DFT results

Within DFT-PBE, tellurium (Te) (Pm-3m) is found to have a DOS near E_F (about ±0.2 eV) of 0.571 states/eV per atom and a mean Fermi velocity ⟨v_F⟩ of 15.72 10⁵ m/s. Within SCAN, cupric iodide (CuI2) (P4/mmm) (remark: doubtful) is found to have a DOS near E_F (about ±0.2 eV) of 0.492 states/eV per atom. CuMgO2 (P-6m2) was studied in DFT-r2SCAN, where its DOS near E_F (about ±0.2 eV) equals 0.434 states/eV per atom and its mean Fermi velocity ⟨v_F⟩ equals 3.006 10⁵ m/s. Within PBE+D3(BJ), WNbSe4 (P-6m2) ((0001)-plane biaxial strain: -2.4%) is found to have a DOS near E_F (about ±0.2 eV) of 0.479 states/eV per atom, a total energy per atom referenced to zero strain of 16.39 meV per atom and a half-trace of the in-plane stress tensor (compression negative) of -5.535 GPa. Within DFT-PBE, CuRu (P-6m2) is found to have a DOS near E_F (about ±0.2 eV) of 1.278 states/eV per atom and a mean Fermi velocity ⟨v_F⟩ of 3.566 10⁵ m/s. Within DFT-PBE, AlCoIrTi (Pmmm) is found to have a DOS near E_F (about ±0.2 eV) of 0.491 states/eV per atom, a mean Fermi velocity ⟨v_F⟩ of 3.140 10⁵ m/s, an electron spin polarization in an energy window around E_F of 45.09 % and a largest atomic spin magnetic moment of 0.860 μ_B. Sn2InCuAg4 (Pm) ((010)-plane biaxial strain: -2%) was studied in DFT-PBEsol, where its DOS near E_F (about ±0.2 eV) equals 0.317 states/eV per atom and its half-trace of the in-plane stress tensor (compression negative) equals -1.770 GPa. CdGe2SnTe5 (P3m1) (cell parameters taken from CuGe2SnTe5) was studied in rev-vdW-DF2, where its DOS near E_F (about ±0.2 eV) equals 0.553 states/eV per atom. Within vdW-DF-cx, B2 VRu (Pm-3m) is found to have a DOS near E_F (about ±0.2 eV) of 1.577 states/eV per atom, a mean Fermi velocity ⟨v_F⟩ of 3.055 10⁵ m/s, a Voigt–Reuss–Hill shear modulus of 77.56 GPa, an aggregate Young's modulus Y (VRH) of 212.3 GPa, a single-crystal elastic constant C11 of 333.7 GPa and a single-crystal elastic constant C12 of 237.8 GPa. Within DFT (LDA), Cd2AsI (P-6m2) (at 1 GPa) is found to have a DOS near E_F (about ±0.2 eV) of 0.253 states/eV per atom and a mean Fermi velocity ⟨v_F⟩ of 5.042 10⁵ m/s. rock salt niobium(IV) carbide (Fm-3m) was studied in DFT-r2SCAN, where its DOS near E_F (about ±0.2 eV) equals 0.354 states/eV per atom and its mean Fermi velocity ⟨v_F⟩ equals 8.446 10⁵ m/s. Within DFT-r2SCAN, GaAlNSb (Pmm2) is found to have a DOS near E_F (about ±0.2 eV) of 0.285 states/eV per atom and a mean Fermi velocity ⟨v_F⟩ of 7.701 10⁵ m/s.